Computed values

TaTi3Nb10Pd2 (Pmmm)
functional: r2SCAN
mean distance from Ti to its 8 nearest neighbours: 2.819 Å

Ta2TiNb3Mo10 (Amm2)
functional: r2SCAN
mean distance from Ti to its 8 nearest neighbours: 2.773 Å